DFT results

Zr$_{4}$Si$_{4}$SeS$_{3}$ in I4mm; PBE0-1/3 (remark: doubtful: it includes the strain energy of another functional's geometry); energy of mixing from ZrSiS and ZrSiSe in the P4/nmm structure 10.59 meV/atom